First-principles data

According to r2SCAN on r2SCAN+rVV10 geometries, a surface Ir atom (bonded to 9 Ir, and to C of the adsorbate; 1.1 Å below the adsorbate-free surface's top heavy atom) beside reacted GaEt3 (split into C2H5Ga (on Ir and O), C2H5 (on O) and C2H5 (on Ir)) on Ir(111), with a quarter layer of O in fcc hollows (2×2) (coverage 0.98 per nm²) (remark: other products may be lower) has a Bader charge of Ir (ground state) of 0.08 e and a Bader charge of Ir (with the core hole, counting its charge) of -0.10 e.